First-principles data

Crystal & Symmetry & Theory & Mean atomic volume [A^3/atom] \\
\hline
Ta2Ni9Zn & I4/mmm & r²SCAN & 11.6 \\